At the PBEsol level, TaAu5 (Amm2) shows an electronic density of states near the Fermi level (within about 0.4 eV) of 0.497 states/eV per atom.
At the r²SCAN level, rock-salt GaTe (Fm-3m) (remark: doubtful) shows an electronic density of states near the Fermi level (within about 0.4 eV) of 0.459 states/eV per atom.
According to HSE06, a substitutional chromium impurity at the molybdenum site in Ti$_{3}$Mo$_{2}$Ni (No. 123) (1 in 8) has an electronic density of states near the Fermi level (within about 0.4 eV) of 0.751 states/eV per atom, a spin polarization ratio near the Fermi energy of -0.19 %, a total magnetization of the cell of 2.392 μB and a max. atomic spin moment m$_{s}$ of 3.307 μB.
At the r²SCAN level, Ni$_{2}$PdSn$_{4}$ (No. 12) shows an electronic density of states near the Fermi level (within about 0.4 eV) of 0.341 states/eV per atom.
At the r²SCAN level, a neutral H interstitial in Zr7C2N5 (P-1) (28-atom cell) shows an electronic density of states near the Fermi level (within about 0.4 eV) of 0.281 states/eV per atom.
At the PBEsol level, Ca6Zn5Sn (Immm) shows an electronic density of states near the Fermi level (within about 0.4 eV) of 0.561 states/eV per atom.
According to PBEsol, a neutral iron vacancy in Ba$_{3}$Fe$_{2}$BiO$_{9}$ (No. 164) (30-atom cell) has an electronic density of states near the Fermi level (within about 0.4 eV) of 0.325 states/eV per atom, a spin polarization ratio near the Fermi energy of 20.54 %, a total magnetization of the cell of 10.06 μB and a max. atomic spin moment m$_{s}$ of 2.666 μB.
At the PBEsol level, a substitutional fluorine impurity at the oxygen site in Zr$_{3}$O (No. 182) (1 in 6) shows an electronic density of states near the Fermi level (within about 0.4 eV) of 0.684 states/eV per atom.
At the r2SCAN+SOC level, a substitutional bismuth impurity at the antimony site in Ni$_{3}$Sb (No. 223) (1 in 8) shows an electronic density of states near the Fermi level (within about 0.4 eV) of 1.098 states/eV per atom.
According to PBEsol, a substitutional zirconium impurity at the tungsten site in V$_{6}$WGe (No. 200) (1 in 4) has an electronic density of states near the Fermi level (within about 0.4 eV) of 0.972 states/eV per atom.
At the HSE06 level, Au substituting for Pd in Sr2Pd (I4/mmm) (1 in 9) shows an electronic density of states near the Fermi level (within about 0.4 eV) of 0.542 states/eV per atom.
At the r²SCAN level, a neutral platinum-on-silver antisite defect in ZrPt$_{6}$Ag (No. 123) (32-atom cell) shows an electronic density of states near the Fermi level (within about 0.4 eV) of 0.774 states/eV per atom.